{"compound": "BiAs2S4", "space_group": "P1", "method": "DD-r2SCANH with spin-orbit coupling", "offset of the lowest direct gap above the band gap computed with DD-r²SCANH [eV]": 0.11}
{"compound": "Cs3GaSe3", "space_group": "P21/c", "method": "DD-r2SCANH with spin-orbit coupling", "offset of the lowest direct gap above the band gap computed with DD-r²SCANH [eV]": 0.10}
{"compound": "wurtz-stannite Ag2CdGeS4", "method": "DD-r2SCANH with spin-orbit coupling", "offset of the lowest direct gap above the band gap computed with DD-r²SCANH [eV]": 0.00}
{"compound": "YSc5N6", "space_group": "C2/m", "method": "DD-r2SCANH with spin-orbit coupling", "offset of the lowest direct gap above the band gap computed with DD-r²SCANH [eV]": 0.83}
{"compound": "Li2CdCl4", "space_group": "Imma", "method": "DD-r2SCANH with spin-orbit coupling", "offset of the lowest direct gap above the band gap computed with DD-r²SCANH [eV]": 0.00}
{"compound": "Er4O4S3", "space_group": "Amm2", "method": "DD-r2SCANH", "remark": "4f levels left out", "offset of the lowest direct gap above the band gap computed with DD-r²SCANH [eV]": 0.00}
{"compound": "Sr3Cu2Sc2O5S2", "space_group": "I4/mmm", "method": "DD-r2SCANH with spin-orbit coupling", "offset of the lowest direct gap above the band gap computed with DD-r²SCANH [eV]": 0.00}
{"compound": "inverse perovskite lithium strontium hydride", "method": "DD-r2SCANH with spin-orbit coupling", "offset of the lowest direct gap above the band gap computed with DD-r²SCANH [eV]": 1.16}
{"compound": "Sr2PoTe", "space_group": "P4/nmm", "method": "DD-r2SCANH with spin-orbit coupling", "offset of the lowest direct gap above the band gap computed with DD-r²SCANH [eV]": 0.00}
{"compound": "Mg3Te2Se", "space_group": "Cc", "method": "DD-r2SCANH with spin-orbit coupling", "offset of the lowest direct gap above the band gap computed with DD-r²SCANH [eV]": 0.00}
{"compound": "Cd4Te3Se", "space_group": "Pmm2", "method": "DD-r2SCANH with spin-orbit coupling", "offset of the lowest direct gap above the band gap computed with DD-r²SCANH [eV]": 0.00}
{"compound": "monoclinic arsenic(III) selenide", "space_group": "P21/c", "method": "DD-r2SCANH with spin-orbit coupling", "offset of the lowest direct gap above the band gap computed with DD-r²SCANH [eV]": 0.25}
{"compound": "AgMgGaSe3", "space_group": "Cm", "method": "DD-r2SCANH with spin-orbit coupling", "offset of the lowest direct gap above the band gap computed with DD-r²SCANH [eV]": 0.05}
{"compound": "Li3Ba2TaN4", "space_group": "C2/c", "method": "DD-r2SCANH with spin-orbit coupling", "offset of the lowest direct gap above the band gap computed with DD-r²SCANH [eV]": 0.12}
{"compound": "La2MoO5", "space_group": "P4/m", "method": "DD-r2SCANH with spin-orbit coupling", "offset of the lowest direct gap above the band gap computed with DD-r²SCANH [eV]": 0.15}
{"compound": "MgCdZn2Te4", "space_group": "I-42m", "method": "DD-r2SCANH with spin-orbit coupling", "offset of the lowest direct gap above the band gap computed with DD-r²SCANH [eV]": 0.00}
{"compound": "BaTm2Te4", "space_group": "Pnma", "method": "DD-r2SCANH", "remark": "4f levels left out", "offset of the lowest direct gap above the band gap computed with DD-r²SCANH [eV]": 0.00}
{"compound": "Al2SbP", "space_group": "I-42d", "method": "DD-r2SCANH with spin-orbit coupling", "offset of the lowest direct gap above the band gap computed with DD-r²SCANH [eV]": 0.00}
{"compound": "Cu3AsS4", "space_group": "Pmn21", "method": "DD-r2SCANH with spin-orbit coupling", "offset of the lowest direct gap above the band gap computed with DD-r²SCANH [eV]": 0.00}
{"compound": "BaSrLa4O8", "space_group": "Pmc21", "method": "DD-r2SCANH with spin-orbit coupling", "offset of the lowest direct gap above the band gap computed with DD-r²SCANH [eV]": 0.12}
{"compound": "Tl2TeO3", "space_group": "P21/c", "method": "DD-r2SCANH with spin-orbit coupling", "offset of the lowest direct gap above the band gap computed with DD-r²SCANH [eV]": 0.02}
{"compound": "Ag2ZnIn2S5", "space_group": "Cm", "method": "DD-r2SCANH with spin-orbit coupling", "offset of the lowest direct gap above the band gap computed with DD-r²SCANH [eV]": 0.00}
{"compound": "GaAlN2", "space_group": "P3m1", "method": "DD-r2SCANH with spin-orbit coupling", "offset of the lowest direct gap above the band gap computed with DD-r²SCANH [eV]": 0.00}
{"compound": "AgAsO3", "space_group": "C2/c", "method": "DD-r2SCANH with spin-orbit coupling", "offset of the lowest direct gap above the band gap computed with DD-r²SCANH [eV]": 0.22}